According to TASK on r²SCAN geometries, InGaZnO4:Pb (R3m, 11.1% substitution on the Ga site, [Pb] = 1.4×10²¹ cm⁻³) (host crystal with unmixed Ga and Zn layers at its undoped r2SCAN lattice constants, regularly spaced neutral dopants, without spin-orbit effects) (remark: not checked against measurements) has a calculated center of gravity of the minority-spin in-gap impurity band relative to the valence-band maximum of 2.24 eV, a calculated E_min − E_V for the minority-spin impurity band in the band gap of 1.81 eV, a calculated in-gap impurity band (IB) upper edge for minority spin (VBM = 0) of 2.35 eV, an occupied fraction of the minority-spin impurity band in the gap of 0.0 %, a degree of localisation on Pb of the minority-spin impurity band in the gap of 35 % and a weight on the first coordination shell of Pb of the minority-spin impurity band (IB) within the bandgap of 47 %.